Simulation summary

Task: estimate the r2SCAN result for C in an interstitial position (C_i) in cubic yttrium sesquioxide (Ia-3) (at the lowest point of the migration energy curve) (remark: a rival form or path lies close; not checked against measurements).
Answer: min eig(P_ij), elastic dipole tensor, q = +4, E_F − E_VBM = 0 (positive for expansion) 12.6 eV, intermediate principal value of the elastic dipole tensor (positive = expansive) for charge state +4, Fermi level at the VBM 17.1 eV and highest elastic dipole principal value for the defect with charge +4, Fermi level at the top of the valence band (expansion positive) 19.6 eV

Task: estimate the transition-state theory on CCSD(T)//PBE0-D3(BJ) result for the gas-phase reaction Ta(vinyl)Cl4 → TaHCl4 + C2H2 (remark: not checked against measurements; the saddle lies below the separated products).
Answer: log10 of the high-pressure-limit rate constant in s⁻¹ at 200 °C -5.4, log10 of the high-pressure-limit rate constant in s⁻¹ at 300 °C -2.1 and log10 of the high-pressure-limit rate constant in s⁻¹ at 400 °C 0.2

Q: What does rev-vdW-DF2 give for the elementary step MoO(OH)I2* + * → MoOI2* + OH* on Mo(321) (remark: this method missed its lab check; a bond is so stretched that an adsorbate may be little more than its pieces; the barrier may be far too high, as the path may not begin at the reactant's lowest pose)?
A: The E_a from the adsorbed reactant is 0.42 eV.

Task: estimate the r2SCAN + defect scattering theory result for off-center Cl_Hf in orthorhombic hafnium disilicide (HfSi2) (Cmcm) (remark: not checked against measurements).
Answer: Δρ_0,avg/c in the dilute limit 83.4 μΩ cm per at.%, residual resistivity increase per at.% of defects along [100], dilute limit 56.8 μΩ cm per at.%, specific residual resistivity along the b axis (dilute limit) 149 μΩ cm per at.% and residual resistivity increase per at.% of defects along [001], dilute limit 44.7 μΩ cm per at.%

Task: estimate the r2SCAN result for an O atom (bonded to 1 Ga and 3 Zn; 2.63 Å from the defect) at interstitial H (charge -1; as H on metal; nearest metals Ga at 1.6 Å, Zn at 2.1 Å, In at 2.7 Å, Zn at 3.2 Å and Ga at 3.3 Å) in amorphous oxide with a metal composition of In:Ga:Zn = 1:3:6 (remark: such values missed their lab check; a learned potential made the glass; usually not the lowest form at this charge; includes a lasting rearrangement of the glass; the sign means little, as η is near 1).
Answer: electric quadrupole coupling constant C_Q of the O-17 nucleus 2.51 MHz and η_Q 0.95

Q: What does HISS give for an O vacancy defect (VO) in alpha-aluminum(III) oxide (R-3c) (total magnetic moment 0 μB for q = 0 and 1 μB for q = -1) (remark: one charge is never the lowest (negative U))?
A: The ΔQ in the one-dimensional configuration coordinate diagram (0/-1) is 3.27 amu^½ Å and the largest atomic displacement between the 0 and -1 charge states is 0.49 Å.

Q: What does r2SCAN give for molecular O2 trapped interstitially in an amorphous In/Ga/Zn oxide, In:Ga:Zn = 3:1:2 (at a site beside a void where it rests at charge 0 as a triplet O2 molecule, with O bonded to Zn at 2.48 Å, and O bonded to In at 2.46 Å, Fermi level at the conduction band minimum, against O2 gas) (remark: a learned potential made the glass; not checked against measurements, and a related check on crystals missed; without dispersion; one site in one model)?
A: The E_f (q = 0) is 1.30 eV, the E_f (q = -1) is 0.76 eV and the E_f (q = -2) is 0.44 eV.

Q: What does transition-state theory on rev-vdW-DF2//r2SCAN+rVV10 (no better than guessing on published processes) give for the initial uptake of MoCl5 after the inhibitor 1,3-dimethylimidazol-2-ylidene (100 Pa; a layer with a one-molecule gap in each cell wherever it stays) on bare W(110) versus amorphous Si3N4 with 4.3 NH2 and 4.3 NH per nm² (precursor at 10 Pa) (remark: this method missed its lab check on sticking probabilities; first steps on ideal surfaces, not a film's selectivity; one patch of a glass that a learned potential made; the slab has a lower form; this approach missed its lab check on selectivity; uptake on Si3N4 may be too high; uptake on W(110) may be too high)?
A: The log10 of the W(110)/Si3N4 uptake rate ratio at 250 °C is 0.0 and the log10 of the W(110)/Si3N4 uptake rate ratio at 400 °C is 0.5.

Q: What does ωB97M(2)//PBE0-D3(BJ) give for the gas-phase reaction MoO(OiPr)4 → MoO(OH)(OiPr)3 + propene (remark: not checked against measurements)?
A: The ΔrH(298 K) is 77.6 kJ mol⁻¹.

Q: What does ωB97M-V//r2SCAN+rVV10 with a CCSD(T) cluster correction give for the etch step (*O)SiF3 + HF(g) + H2O(g) → *OH + H2O(g) + SiF4(g) (HF breaking the last Si-O back bond, with H2O as the proton's relay; once the site has reacted with 1 HF) on amorphous SiO2 surface with an OH density of 4.1 nm⁻² (Si site, starting bonds (Å): F 1.56, F 1.57, F 1.57, O 1.59, cell 1.45 nm²) (remark: r2SCAN+rVV10 missed its lab check on barriers; a barrierless path may exist; one patch of a glass that a learned potential made; one site of one small amorphous model; the surface is metastable, as it has a lower form)?
A: The intrinsic barrier from the adsorbed state is 0.53 eV, the E_TS relative to the separated reactants is -0.62 eV, the reverse barrier from an intermediate is 0.28 eV and the effective activation energy E_a,eff (largest uphill climb from any state to a later one, desorption included) is 1.07 eV.

Task: estimate the HSE06 result for Na substituting for Hf (NaHf) in baddeleyite-type hafnium(IV) oxide (charge-state-specific ground-state geometry) (remark: not checked against measurements).
Answer: shift of the defect formation energy on -1.5% hydrostatic volume change, q = -3, Fermi level pinned at the valence band maximum 190 meV, shift of the defect formation energy on +1.5% hydrostatic volume change, q = -3, Fermi level pinned at the valence band maximum -162 meV, E_form(ε_biax = -2%) − E_form(ε_biax = 0), (001) plane, q = -3, E_F = E_V 551 meV, E_form(ε_biax = +2%) − E_form(ε_biax = 0), (001) plane, q = -3, E_F = E_V -476 meV, formation energy relative to the unstrained crystal at -1% strain under [100] uniaxial stress, charge -3, Fermi energy at the valence band edge 163 meV and formation energy relative to the unstrained crystal at +1% strain under [100] uniaxial stress, charge -3, Fermi energy at the valence band edge -168 meV

Task: estimate the LDA result for TiO2:Hf (rutile, 1 Hf_Ti in 8 f.u.) ((110) film at +2% biaxial strain, space group Cm, the ideal rutile cell's axes a ≤ b) (remark: the same calculation in PBEsol on the r2SCAN+rVV10 structure missed its lab check; for one orientation of the dopants; its symmetry isn't settled).
Answer: electronic contribution to the permittivity along a 6.58, relative permittivity at optical frequencies for E ∥ b 6.58 and optical permittivity ε_∞ along c 7.91

Q: What does r2SCAN+rVV10//rev-vdW-DF2 give for adsorbed NH3 + adsorbed O → adsorbed NH2 + adsorbed OH on Si-terminated NbSi2(10-12) (remark: not checked against measurements; the surface itself rearranges)?
A: The reaction energy for separately adsorbed reactants and products is -0.32 eV.

Q: What does PBEsol ΔSCF on r2SCAN+rVV10 geometries give for a surface Ru atom (bonded to 9 Ru, and to Mo of the adsorbate; level with the adsorbate-free surface's top heavy atom) beside reacted MoOCl4 (split into ClMoO (on Ru) and 3 × Cl (on Ru)) on bare Ru(0001) (coverage 0.99 per nm²) (remark: its lab check passed, but had no case like this; other products may be lower)?
A: The E_B(Ru 3d5/2) (E_F = 0, calibrated to one experimental line) is 279.88 eV and the Ru 3d5/2 relative binding energy (substrate line set to zero) is -0.11 eV.

Q: What does HSE06 give for a Si dangling bond (backed by three Si) near the interface of SiO2 on Si0.75Ge0.25(001) strained to Si (0.8 Å into the Si0.75Ge0.25 from interface 2) (remark: one site in one model; this method failed its lab check on Si and SiC)?
A: The energy of the 0/-1 transition level relative to the valence-band edge of Si0.75Ge0.25 is 0.68 eV, the depth of the (0/-1) level below the Si0.75Ge0.25 conduction band minimum is 0.23 eV, the 0/-1 CTL referenced to the VBM of amorphous SiO2 is 5.07 eV and the (0/-1) charge transition level below the CBM of amorphous SiO2 is 2.40 eV.

Q: What does r2SCAN give for an O atom (bonded to 1 In and 2 Ga; 3.35 Å from the defect) at an O vacancy holding one H (charge -1; as H on metal; the missing O was bonded to 2 In and 1 Zn; nearest metals Zn at 1.7 Å, In at 1.7 Å, In at 2.3 Å, Zn at 3.2 Å and In at 3.3 Å) in amorphous InGaZnO4 of low density (5.53 g/cm³) (remark: not checked against measurements; a learned potential made the glass; metals trap two of the electrons, and in HSE06 such forms are almost never as stable as charge +1; without the cell's charged background, about 0.2 eV higher per unit of positive charge; with the core hole its sign may differ)?
A: The ΔE_B(O 1s, initial state) with respect to the pristine-film O average is 0.08 eV and the initial-state O 1s core-level binding energy shift relative to the same atom in the defect-free structure is -0.03 eV.